First-principles data

O interstitial solute at the 22° (10 -9 -1 7)/(5 -11 6 7) asymmetric GB in hcp-Ru, site ranked 1 of 136 by stability with a machine-learned interatomic potential (1 = most stable), 0.84 solute atoms/nm² by DFT-r2SCAN => d$_{min}$(O-Ru) 1.95 Å, Bader charge on the oxygen solute -0.98 e, Voronoi volume of the O solute 11.4 Å^3